Calculated properties

Task: estimate the PW6B95-D3(BJ)//ωB97X-D3(BJ) result for the gas-phase protolysis Ni(Me-amd)2 + HI → Ni(Me-amd)I + HMe-amd (HMe-amd: N,N'-dimethylacetamidine, Me-amd: N,N'-dimethylacetamidinate) (remark: the same calculation in ωB97M-V missed its lab check on transition metals' reaction enthalpies).
Answer: heat of reaction ΔH at 298 K -46.1 kJ mol⁻¹

Q: What does PW6B95-D3(BJ)//ωB97X-D3(BJ) give for the gas-phase ligand exchange NiH(tmeda)Cl + AlH3 → NiH2(tmeda) + AlH2Cl (tmeda: tetramethylethylenediamine) (remark: not checked against measurements; a ground state's spin is unsure)?
A: The heat of reaction ΔH at 298 K is -14.1 kJ mol⁻¹.

Q: What does PW6B95-D3(BJ)//ωB97X-D3(BJ) (ωB97X-V for some structures) give for the gas-phase ligand exchange Ru(C2H5)Cp(CO)2 + Al(CH3)3 → Ru(C2H5)(CH3)(CO)2 + Al(CH3)2Cp (remark: not checked against measurements)?
A: The heat of reaction ΔH at 298 K is 161.4 kJ mol⁻¹.

Q: What does r2SCAN-D4//ωB97X-D3(BJ) give for the gas-phase protolysis Zn(C2H5)2 + H2O2 → Zn(C2H5)(OOH) + C2H6?
A: The heat of reaction ΔH at 298 K is -87.5 kJ mol⁻¹.

Q: What does ωB97M-V//ωB97X-D3(BJ) give for the gas-phase reaction Ga(C$_2$H$_5$)(CH$_3$O)$_2$ + CH$_3$OH → Ga(CH$_3$O)$_3$ + C$_2$H$_6$?
A: The heat of reaction ΔH at 298 K is -55.0 kJ mol⁻¹, the ΔG$_{rxn}$ (100 °C, 1 bar) is -50.6 kJ mol⁻¹, the ΔG$_{rxn}$ (200 °C, 1 bar) is -49.1 kJ mol⁻¹, the ΔG$_{rxn}$ (300 °C, 1 bar) is -47.4 kJ mol⁻¹ and the ΔG$_{rxn}$ (400 °C, 1 bar) is -45.6 kJ mol⁻¹.

Task: estimate the CCSD(T)//ωB97X-D3(BJ) result for the gas-phase insertion reaction of GeH$_2$ with GaF$_3$ giving Ga(GeH$_2$F)F$_2$.
Answer: heat of reaction ΔH at 298 K -185.7 kJ mol⁻¹

Q: What does ωB97M-V//ωB97X-D3(BJ) give for the formation of Nb(SiH$_3$NC(CH$_3$)$_3$)(N(CH$_3$)$_2$)3(SiH$_3$) from Nb((CH$_3$)$_3$CN)(N(CH$_3$)$_2$)3 and Si$_2$H$_6$ in the gas phase (remark: not checked against measurements)?
A: The heat of reaction ΔH at 298 K is -12.1 kJ mol⁻¹, the ΔG$_{rxn}$ (100 °C, 1 bar) is 62.0 kJ mol⁻¹, the ΔG$_{rxn}$ (200 °C, 1 bar) is 81.2 kJ mol⁻¹, the ΔG$_{rxn}$ (300 °C, 1 bar) is 100.1 kJ mol⁻¹ and the ΔG$_{rxn}$ (400 °C, 1 bar) is 118.6 kJ mol⁻¹.

Q: What does r2SCAN-D4//ωB97X-D3(BJ) give for the gas-phase oxidative addition Mo(CH2CHCHCH2)2 + H2 → MoH2(CH2CHCHCH2)2 (remark: the same calculation in ωB97M-V missed its lab check on transition metals' reaction enthalpies)?
A: The heat of reaction ΔH at 298 K is -110.1 kJ mol⁻¹.